DFT results

With HSE06//r2SCAN+rVV10, we obtain for the removal of one surface atom as SiF2(g) on Si(100)-(2×1) passivated with one Cl per dimer atom, in which 3.4 Cl/nm² have been swapped for F (1.18 nm² surface cell) (remark: not checked against measurements; an upper bound) a removal energy (at the easiest site found, with any ligands taken from the surface) of 5.06 eV.